Zn5Se2Te3 [I-4m2] by LDA → directional harmonic mean hole mass ⟨1/mh*⟩⁻¹ 0.184 m₀
rock-salt CsCl, under 3 GPa pressure by GW (G0W0@LDA) → calculated minimum direct band gap 7.720 eV; vs measured: CsCl (CsCl type, Pm-3m) at ambient pressure: band gap = 8.3 eV (mostly low-temperature values)